Calculations on S substituting for O (next to 2 Bi) in Bi6MoO12 in R-3 (4.17% S) with HSE06 hybrid DFT yield a computed widest gap in the density of states around E$_F$ of 3.018 eV and a computed energy of the lowest unoccupied state relative to the highest occupied state of 3.018 eV.